First-principles data

compound	case	functional	remark	result
a free-standing (111) film of 4 cation layers cut from polar orthorhombic (Pca21) ZrO2	polar axis c, 1×2 cell, with 1 × (O²⁻ added on the positive face and O²⁻ taken off on the negative face) per 92 Å² cell	r2SCAN+rVV10	not checked against measurements	average cation Bader charge in cation layer 1 (counted from the positive polar surface) 2.64 e; average cation Bader charge in cation layer 2 (counted from the positive polar surface) 2.67 e; average cation Bader charge in cation layer 3 (counted from the positive polar surface) 2.68 e; average cation Bader charge in cation layer 4 (counted from the positive polar surface) 2.64 e
polar o-phase (Pca21) Hf0.5Zr0.5O2 (010) film with 6 layers of metal ions and vacuum on both sides	c as the polar axis, Hf layers alternating with Zr layers, each surface carrying 2 adsorbed H2O per 27 Å²	r2SCAN+rVV10	not checked against measurements	cation Bader charge averaged over cation layer 1 on both sides (layer 1 = outermost) 2.68 e; cation Bader charge averaged over cation layer 2 on both sides (layer 1 = outermost) 2.67 e; cation Bader charge averaged over cation layer 3 on both sides (layer 1 = outermost) 2.67 e